DFT results

When BaMn2SnO6 (P4/mmm) (at 6 GPa) is calculated with DFT (PBEsol), the density of electronic states g(E) within roughly 0.2 eV on either side of the Fermi level is 0.258 states/eV per atom, the DOS spin polarization near EF is 58.72 % and the largest local magnetic moment (spin contribution) is 2.810 μB. We ran optB88-vdW on NiAs-type NiTe (P6_3/mmc) and found that its density of electronic states g(E) within roughly 0.2 eV on either side of the Fermi level is 0.641 states/eV per atom and its mean carrier speed at the Fermi energy is 4.733 10⁵ m/s. We ran DFT (PBEsol) on CaIn2 (P6_3/mmc) (-1.2% biaxial strain in the (0001) plane) and found that its density of electronic states g(E) within roughly 0.2 eV on either side of the Fermi level is 0.149 states/eV per atom, its strain energy per atom is 3.394 meV atom⁻¹ and its average in-plane stress (tensile positive) is -1.578 GPa. We ran PBE+D3(BJ) on a 2D form of Mo2SeTe3 (+3% biaxial strain in its plane) and found that its density of electronic states g(E) within roughly 0.2 eV on either side of the Fermi level is 0.315 states/eV per atom, its strain energy per atom is 19.61 meV atom⁻¹ and its avg. in-plane σ2D (tension > 0) is 5.945 N/m. We ran DFT (PBE) on KIn2CP (P4mm) (-2.25% biaxial strain in the (110) plane) (remark: doubtful) and found that its density of electronic states g(E) within roughly 0.2 eV on either side of the Fermi level is 0.147 states/eV per atom. When NbMoSe4 (P-6m2) (-2.4% biaxial strain in the (0001) plane) is calculated with WC, the density of electronic states g(E) within roughly 0.2 eV on either side of the Fermi level is 0.490 states/eV per atom. We ran DFT (r2SCAN) on GaAlBi2 (Pmc2_1) (remark: doubtful) and found that its density of electronic states g(E) within roughly 0.2 eV on either side of the Fermi level is 0.022 states/eV per atom. When Hf3Ti2N5 (R-3m) (-1% uniaxial strain along [0001]) is calculated with DFT (PBE), the density of electronic states g(E) within roughly 0.2 eV on either side of the Fermi level is 0.353 states/eV per atom, the strain energy per atom is 1.181 meV atom⁻¹ and the σ (uniaxial, tension positive) is -3.351 GPa.